DFT results

crystal & space group & functional & elastic modulus C$_{11}$ [GPa] & elastic modulus C$_{12}$ [GPa] & elastic modulus C$_{13}$ [GPa] & elastic modulus C$_{33}$ [GPa] & elastic modulus C$_{44}$ [GPa] \\
\hline
YAu$_5$Al$_2$ & I4/mmm, No. 139 & PET-OMat-S (machine-learned potential) & 117.4 & 99.94 & 96.02 & 121.5 & -27.34 \\